When the initial uptake of RuO4 after the inhibitor (dimethylamino)dimethyl(octyl)silane (100 Pa; a full layer wherever it stays) on bare Cu(111) vs. methylated a-SiO2 as a SiOCH model (2.8 nm⁻² Si-CH3, 1.4 nm⁻² OH) (precursor supplied at 10 Pa) is calculated with transition-state theory on r2SCAN+rVV10 (no better than guessing on published processes) (remark: this method missed its lab check on sticking probabilities; first steps on ideal surfaces, not a film's selectivity; one patch of a glass that a learned potential made; the slab may have a lower form; this approach missed its lab check on selectivity; uptake on Cu(111) may be too high; uptake on SiOCH may be too low), the log10[uptake rate on Cu(111) / uptake rate on SiOCH] at 150 °C is 9.6 and the log10[uptake rate on Cu(111) / uptake rate on SiOCH] at 250 °C is 9.4.